Calculated properties

Within r²SCAN molecular dynamics, one impact of a neutral 25 eV F atom on bare m-HfO2(-111) surface (incident along the normal, on a line that passes 0.80 Å from O 1.2 Å below the top and 1.59 Å from Hf 1.2 Å below the top, slab at 0 K, depths below the host's highest atom, negative above it) (remark: one trajectory, not a mean) is found to have a ΔPE at 0.6 fs of -0.24 eV, a ΔPE at 4.5 fs of -0.43 eV, a ΔPE at 8.4 fs of -0.66 eV, a ΔPE at 12.3 fs of -0.77 eV, a ΔPE at 16.3 fs of 2.78 eV and a ΔPE at 21.2 fs of 9.46 eV.